{"compound": "hydroxylated m-HfO2(001) surface at a bridging OH coverage of 7.6 nm⁻²", "system": "band of the bend of OH bonded to two Hf (the highest in wavenumber of 4 such; 3 modes per cell) at the reacting site before the step O-H* + (O)2HfCl2* → (O)3HfCl* + HCl (earlier: HfCl4 binds at O-H and loses Cl as HCl, then the grafted group loses Cl as HCl to another O-H; one surface proton had also moved), 1.1 nm² cell", "method": "r²SCAN+rVV10", "remark": "not checked against measurements", "I_IR per cell (E ⊥ surface) [km/mol]": 0.5}
{"compound": "glassy GeSe2", "system": "reaction Ge-Se + H2 → Ge-H + H-Se of one molecule with one Ge-Se bond, at one 2.38 Å bond picked as typical, with the attacked Ge bonded to 4 Se, and the leaving Se to 2 Ge at an angle of 80° to the bond, before the molecule comes", "method": "r²SCAN+rVV10", "remark": "a learned potential made the glass", "net Bader charge of the germanium atom under attack [e]": 1.00, "Bader charge on the leaving Se atom [e]": -0.50}
{"compound": "α-alumina", "space_group": "R-3c, #167", "system": "Pt_Al, net spin 2 μB at charge -1 and 1 μB at charge -2", "method": "DFT-r2SCAN", "remark": "one charge is never the lowest (negative U); such energies were too low in their lab check", "vertical excitation energy from the defect level to the CBM, initial charge state -2 [eV]": 4.23, "vertical emission energy for recombination of a valence band hole with the defect in charge state -2 [eV]": 2.92, "E_opt (vertical), hole photoionization to the valence band from charge -1 [eV]": 7.11}
{"compound": "zinc-blende gallium phosphide", "space_group": "F-43m, #216", "system": "O_P-Cd_Ga associate, charge -2, Cs symmetry, atom: the defect's O, with 2 Ga and 1 Cd as neighbours", "method": "DFT-r2SCAN", "highest local vibrational mode (LVM) frequency with only this atom allowed to move [cm^-1]": 619, "Einstein-oscillator wavenumber ν̃_E for one atom vibrating along its second-stiffest axis in an otherwise rigid lattice [cm^-1]": 347, "lowest principal Einstein frequency of the atom with the rest of the lattice held fixed [cm^-1]": 159}